Calculated properties

crystal	space group	method	magnesium phonon band centre [cm^-1]	titanium phonon band centre [cm^-1]	iridium phonon band centre [cm^-1]	gallium phonon band centre [cm^-1]
MgTiIrGa	F-43m	DFT-r2SCAN	299	237	91	141